DFT results

With PBEsol ΔSCF on r2SCAN+rVV10 geometries, we obtain for a Hf atom (in HfI3; bonded to 3 I, and to 3 O of the surface) of the adsorbed product of the step O-H* + HfI4 → O-HfI3* + HI on hydroxylated monoclinic HfO2(-111) surface (2.3 terminal OH/nm², 2.3 bridging OH/nm²) (at a coverage of 0.76/nm²) (remark: its lab check passed, but had no case like this; the product may have lower forms; less sure for a transition metal in a compound) a binding energy offset of the hafnium 4f7/2 photoemission peak from the substrate's own peak of 0.30 eV.